Compound & Symmetry & System & Functional & Remark & Result & observed \\
\hline
3C-SiC & - & Be substituting for Si (Be$_\text{Si}$) & r2SCAN with HSE06 band edges & - & charge-state transition level (-/2-) referenced to the VBM 1.43 eV; charge-state transition level (-/2-) under the CBM 0.80 eV & SiC (phase not stated): defect level above the valence band 0.6 eV (for Be, acceptor, second of two levels, simplified model analysis, Hall measurements), defect level above the valence band 0.42 eV (for Be, Hall mobility, acceptor, one of two levels of double acceptor, simplified analysis, Hall measurements) \\
monoclinic HfO$_2$ & P2$_1$/c & Pd substituting for Hf (Pd$_\text{Hf}$) & r2SCAN with HSE06 band edges & less sure for a partly filled d or f shell; a charge may not be stable; the host's gap may be too narrow & charge-state transition level (0/-) referenced to the VBM 2.41 eV; charge-state transition level (0/-) under the CBM 3.27 eV; charge-state transition level (-/2-) referenced to the VBM 2.57 eV; charge-state transition level (-/2-) under the CBM 3.12 eV & - \\
InGaZnO$_4$ & P2/m & Li substituting for Zn (Li$_\text{Zn}$), cation-ordered cell, minimum-energy defect configuration for every charge state & DD-r2SCAN & not checked against measurements & charge-state transition level (+/0) referenced to the VBM 0.78 eV; shift per unit pressure of the (+1/0) defect level measured from the valence band edge, E$_T$ − E$_V$ -21 meV/GPa; ∂(E$_{CBM}$ − ε(+1/0))/∂P 44 meV/GPa & - \\
2H-WSe2 & P63/mmc & interstitial F & HSE06 + a hydrogenic model with r2SCAN's band mass & a lower state may be missing; this method missed its lab check & charge-state transition level (0/-) referenced to the VBM 0.09 eV; charge-state transition level (0/-) under the CBM 1.42 eV & - \\